DFT results

According to PET-OMat-S (machine-learned potential), Na6Cl5I (Cmmm) has a ΔE_f of -1.83 eV/atom.

According to DFT (PBE), MgTaO₃ (Pm3̄m) has a ΔE_f of -2.24 eV/atom.

At the DFT (PBEsol) level, ordered Zr₀.₅Ti₀.₅C (P2/m) shows a ΔE_f of -0.06 eV/atom.

According to PET-OMAD-S (machine-learned potential), HfSi₅C₆ (P3m1) has a ΔE_f of -0.15 eV/atom.

According to DFT (PBEsol), Pb2Mg2SeTe3 (Pmmm) has a ΔE_f of -0.59 eV/atom.

According to DFT (PBEsol), Au₂Zn (Fd3̄m) has a ΔE_f of 0.14 eV/atom.

According to DFT (PBE), Pt3Co2Al5 (C2/m) has a ΔE_f of -0.80 eV/atom.

According to DFT (PBE), RuNiAl₂ (Fm3̄m) has a ΔE_f of -0.67 eV/atom.

At the MACE-MPA-0+D3(BJ) (machine-learned potential) level, ordered Zr₀.₅Ti₀.₅O₂ (I4̄m2) shows a ΔE_f of -3.34 eV/atom. In the lab, ZrTiO4 (Pbcn) shows a formation enthalpy of -2024.1 kJ/mol, or -3.4964 eV/atom (298 K).

At the DFT (PBE) level, ordered InP₀.₇₅As₀.₂₅ (Cm) shows a ΔE_f of -0.23 eV/atom.

According to r2SCAN meta-GGA, Zr₂VN (P6₃/mmc) (remark: doubtful: it includes the strain energy of another functional's geometry) has a ΔE_f of -0.81 eV/atom.

At the PET-MAD-S 1.6 (machine-learned potential) level, Pd₂NI (P4₂) shows a ΔE_f of 0.43 eV/atom.